Computed values

GaCoAgO3 (Pmn21), (100) facet, 6.0 Å thick film by r2SCAN+rVV10 -> computed band gap 0.0 eV
wurtzite AlP (P63mc), neutral Al vacancy, 36-atom cell by AM05 (remark: doubtful: the moment doesn't fit the electron count, so bands are partly filled on this k-mesh) -> net spin moment of the cell 1.496 μB, largest spin moment on one atom 0.449 μB
Mg3Zn2O5 (C2/m) by LDA (remark: doubtful: it includes the strain energy of another functional's geometry) -> formation energy -2.6 eV per atom
Ge by r²SCAN -> computed band gap 0.3 eV